DFT results

1. La2Pt6Al (space group P-3m1): r2SCAN real relative permittivity (n² − k²) at 633 nm 7.2, ε2 at 633 nm 26
2. Sc4Ru2CuAl (space group R-3m): r2SCAN lightness in the CIE L*a*b* color space 74, CIELAB red-green coordinate a* -6, color parameter b* 1, CIELAB chroma 6